| compound | space group | system | theory | remark | computed Eg [eV] | expt. |
|---|---|---|---|---|---|---|
| gray As | - | [112̄0] axis strained by +4.5%, remaining dimensions unchanged | HSE06+D3(BJ) | - | 0.00 | unstrained As (amorphous): band gap = 1.18 eV (300 K) |
| Hf₃VCo₄ | P4/mmm, No. 123 | (001) biaxial strain, ε = +1% | r²SCAN | - | 0.00 | - |
| Zr₆Ge₂N | P3̄1m, No. 162 | biaxially strained by +2% in the (112̄0) plane, cell otherwise fixed | HISS | - | 0.00 | - |
| InScPt2Ga2 | P-3m1 | - | HSE06 | - | 0.00 | - |
| Zr₃Co₃Zn₂Hg | Amm2, No. 38 | (001) biaxial strain, ε = -1.5% | HISS | - | 0.00 | - |
| Sr₂RuMnO₆ | I4/m, No. 87 | - | HSE06 | not the ground state | 0.00 | - |
| PtRuNiSi₃ | Pm, No. 6 | - | HISS | - | 0.00 | - |
| CdMg₂ZnS₄ | P3m1, No. 156 | ordered P3m1 structure with 40% unlike-atom pairs | PBEsol | - | 1.89 | - |
| Ba₄Mg₃Al | P4/mmm, No. 123 | - | r²SCAN | - | 0.00 | - |
| AgCuIn₂ | P6̄m2, No. 187 | - | PBEsol | - | 0.00 | - |
| TaNbN2 | Pmma | - | HSEsol+SOC | - | 0.00 | - |
| CrHfCN | Imma, No. 74 | - | HSE12s | - | 0.00 | - |
| HfOBr2 | R3m | at 0.5 GPa | LDA | - | 2.24 | - |
| C18H14O2Se2 | P-1 | +3% biaxial strain in the (001) plane | HSE06+D3 | - | 1.46 | - |
| geikielite (MgTiO₃) | - | under uniaxial strain of -3% in the [0001] direction | PBEsol | - | 3.62 | unstrained MgTiO3 (geikielite, R-3): band gap = 3.7 eV |
| Zr₃O | P6₃22, No. 182 | (0001) biaxial strain, ε = -1% | TASK | - | 0.00 | - |